{"compound": "Sn2GeSi", "space_group": "R3m", "method": "PBE", "unit-cell edge length a [Å]": 4.343, "c-axis lattice parameter [Å]": 21.26, "crystal density [g/cm^3]": 4.851, "mean nearest-neighbour (NN) spacing [Å]": 2.544, "closest contact distance among atoms other than hydrogen [Å]": 2.427}
{"compound": "CrFeO3", "space_group": "R-3", "system": "Ni substituting for Fe, 1 in 8", "method": "r²SCAN", "substitution energy [eV]": 1.46}
{"compound": "Ga8Se5S3", "space_group": "P3m1", "method": "rVV10", "computed maximum bandgap in the neighbourhood of the Fermi energy [eV]": 0.430, "computed HOMO-LUMO energy gap ΔE_HL [eV]": 0.430}
{"compound": "In4AlP5", "space_group": "R3m", "method": "r²SCAN", "directional harmonic mean hole mass ⟨1/m_h*⟩⁻¹ [mₑ]": 0.209}
{"compound": "As2Te3 (arsenic telluride)", "space_group": "C2/m", "system": "S replacing Te (site 2 of 3), 1 in 18", "method": "LDA", "remark": "doubtful", "substitution energy [eV]": -0.32}
{"compound": "NaCl (sodium chloride)", "system": "(110)-oriented film, about 8 Å thick, with K for the outermost Na", "method": "PBE+rVV10L", "electron affinity χ [eV]": 1.33}
{"compound": "PtCu5", "space_group": "Cmmm", "system": "neutral Cu-site vacancy (site 2 of 3), 36-atom cell", "method": "PBEsol", "D(E) averaged from about 0.4 eV below to about 0.4 eV above E_F [states/eV per atom]": 0.355}
{"compound": "Sb2Se2S", "system": "two-dimensional structure", "method": "MACE-MPA-0 (machine-learned potential)", "remark": "doubtful: the cell and its end members may not have kept one structure", "mixing energy relative to isostructural Sb2S3 and Sb2Se3 sheets [meV per atom]": 2.909}
{"compound": "Pb (lead)", "system": "(0001)-oriented film, about 12 Å thick", "method": "revPBE", "remark": "doubtful", "D(E) averaged from about 0.2 eV below to about 0.2 eV above E_F [states/eV per atom]": 0.584}
{"compound": "YRu2P2 (1 0 0)", "space_group": "I4/mmm", "system": "6.0 Å film", "method": "PBEsol", "computed band-gap energy [eV]": 0.00}
{"compound": "ilmenite (TiFeO3)", "measured": "a = 5.083, c = 14.04 Å (ilmenite)", "method": "PBEsol", "unit-cell edge length a [Å]": 5.019, "c-axis lattice parameter [Å]": 13.86}
{"compound": "ZnO (zinc oxide)", "system": "(10-10) facet, 11.2 Å film", "method": "PBEsol", "surface energy γ [J/m2]": 1.01}